| Crystal | Space group | Case | Functional | Remark | Result |
|---|---|---|---|---|---|
| Gd3InN | Pm-3m | - | r2SCAN+rVV10 | - | density 8.71 g/cm³; energy above competing phases -76 meV/atom; cohesive energy 5.18 eV/atom; states at Fermi level 0.31 per eV per atom |
| La11Au12Bi16Sb | P-4 | - | GGA-PBEsol | - | net magnetic moment 0.00 μB per atom |
| MnCo2Ga3 | P4/mmm | - | r²SCAN | - | net magnetic moment 0.00 μB per atom |
| Sr2CuCrO3S | P4/nmm | - | r2SCAN+rVV10 | - | density 5.34 g/cm³; energy above competing phases 18 meV/atom; cohesive energy 5.27 eV/atom |
| ErSb24As7S48 | Cm | - | r2SCAN+rVV10 | 4f moments left out | net magnetic moment 0.00 μB per atom |
| MnCo5Al6 | Cmmm | (010) surface | r²SCAN | - | surface energy 2.08 J/m² |
| MnGa7(BF4)8 | P1 | - | r²SCAN | the magnetic order is undecided | net magnetic moment 0.12 μB per atom |
| Gd8Lu7VO24 | P-1 | - | r²SCAN | - | density 9.00 g/cm³; energy above competing phases 53 meV/atom; cohesive energy 7.05 eV/atom |